{"compound": "HfFe5", "space_group": "F-43m", "method": "WC", "electronic DOS in a window of about ±0.4 eV centered on the Fermi energy [states/eV per atom]": 0.984, "spin polarization near EF [%]": -25.66, "maximum site-projected spin moment [μ_B]": 2.727}
{"compound": "GaP (gallium phosphide)", "space_group": "P42/mnm", "system": "N incorporated on the P sublattice, 1 in 16", "method": "DFT-r2SCAN", "substitution energy E_sub [eV]": 0.78}
{"compound": "Y4SiPTe2", "space_group": "P2/m", "method": "revTPSS", "remark": "doubtful: it includes the strain energy of another functional's geometry", "formation energy from the elements [eV per atom]": -1.47}
{"compound": "BaSr2Mg2In2", "space_group": "R-3m", "method": "AM05", "remark": "doubtful: it includes the strain energy of another functional's geometry", "formation energy from the elements [eV per atom]": -0.29}
{"compound": "Zn2SnSiN4", "space_group": "I-4", "system": "Fe incorporated on the Sn sublattice, 1 in 5", "method": "DFT (LDA)", "calculated largest energy gap near the Fermi level [eV]": 0.502, "calculated energy gap between occupied and unoccupied states [eV]": 0.000}
{"compound": "Sr2TlSbO6", "space_group": "R-3", "method": "DFT (LDA)", "calculated largest energy gap near the Fermi level [eV]": 1.136, "calculated energy gap between occupied and unoccupied states [eV]": 1.136}
{"compound": "WFeCo2", "space_group": "P4/mmm", "system": "Au substituting for Fe, 1 in 8", "method": "HSEsol", "electronic DOS in a window of about ±0.4 eV centered on the Fermi energy [states/eV per atom]": 0.391}
{"compound": "Ir4Pt5", "space_group": "I4/mmm", "system": "neutral Pt vacancy (next to 6 Ir and 6 Pt), 27-atom cell, Ir-rich", "method": "DFT-r2SCAN", "defect formation energy [eV]": 0.95}
{"compound": "Heusler GdAu2In", "system": "(110) surface plane, 4.9 Å film", "method": "DFT-PBEsol", "electronic DOS in a window of about ±0.2 eV centered on the Fermi energy [states/eV per atom]": 0.727, "maximum site-projected spin moment [μ_B]": 6.917}
{"compound": "MnAl4", "system": "(110)-oriented film, about 9 Å thick ({210} on the underlying cubic axes), with Tl for the outermost Al", "method": "optPBE-vdW", "electronic DOS in a window of about ±0.2 eV centered on the Fermi energy [states/eV per atom]": 0.562, "spin polarization near EF [%]": -8.07, "maximum site-projected spin moment [μ_B]": 1.707}
{"compound": "CdHg2S2Se", "space_group": "Cmc21", "method": "DFT-r2SCAN", "a-axis length [Å]": 12.71, "unit-cell edge length b [Å]": 7.343, "length of lattice vector c [Å]": 6.926}
{"compound": "BaPtSn3", "space_group": "I4mm", "system": "As incorporated on the Sn sublattice (8-fold site), 1 in 15", "method": "optB88-vdW", "electronic DOS in a window of about ±0.4 eV centered on the Fermi energy [states/eV per atom]": 0.360}
{"compound": "Sr2Zr2Sb2OF2", "space_group": "I4/mmm", "method": "DFT-HSE06", "electronic DOS in a window of about ±0.4 eV centered on the Fermi energy [states/eV per atom]": 0.230}
{"compound": "KPO2F2 (potassium difluorophosphate)", "space_group": "Pnma", "system": "As incorporated on the P sublattice, 1 in 4", "method": "PBE0", "calculated largest energy gap near the Fermi level [eV]": 7.208, "calculated energy gap between occupied and unoccupied states [eV]": 7.208}
{"compound": "NbW", "space_group": "P4/nmm", "system": "(001) surface plane, 6.5 Å film", "method": "DFT-r2SCAN", "electronic DOS in a window of about ±0.2 eV centered on the Fermi energy [states/eV per atom]": 1.509}
{"compound": "MgPb3S4", "space_group": "R-3m", "system": "neutral Pb vacancy (site 2 of 2), 32-atom cell", "method": "DFT (LDA)", "calculated largest energy gap near the Fermi level [eV]": 0.307, "calculated energy gap between occupied and unoccupied states [eV]": 0.000}
{"compound": "Sn3Ge2", "space_group": "C2", "system": "neutral Ge vacancy (site 2 of 4), 30-atom cell", "method": "DFT-r2SCAN", "electronic DOS in a window of about ±0.4 eV centered on the Fermi energy [states/eV per atom]": 0.241}
{"compound": "Zr2AlC", "space_group": "R-3m", "system": "neutral Zr-on-Al antisite, 28-atom cell, from the pure elements", "method": "PET-OMAD-S (machine-learned potential)", "defect formation energy [eV]": 1.00}
{"compound": "CaAu2Al", "space_group": "Pnma", "system": "(100) surface plane, 7.5 Å film", "method": "DFT-PBEsol", "electronic DOS in a window of about ±0.2 eV centered on the Fermi energy [states/eV per atom]": 0.561}
{"compound": "HfRuCo2B", "space_group": "P2/m", "system": "C incorporated on the B sublattice, 1 in 6", "method": "DFT-r2SCAN", "remark": "doubtful: the average over energy may be far from the value at the Fermi level itself, and can even change the other way", "electronic DOS in a window of about ±0.4 eV centered on the Fermi energy [states/eV per atom]": 0.391, "spin polarization near EF [%]": -37.72}
{"compound": "CaMnSb2", "space_group": "P4/nmm", "system": "neutral Sb vacancy (8-fold site), 32-atom cell, from the pure elements", "method": "r2SCAN+rVV10", "remark": "not the ground state; doubtful", "defect formation energy [eV]": 1.13}
{"compound": "A15 Ta3Pt", "method": "DFT-r2SCAN", "cell volume per atom [A^3/atom]": 17.3}
{"compound": "WTi2Al3", "space_group": "Amm2", "method": "LAK", "calculated E_gap [eV]": 0.00}
{"compound": "RhCu3Ga3", "space_group": "P63/m", "method": "DFT-r2SCAN", "formation energy from the elements [eV per atom]": -0.25}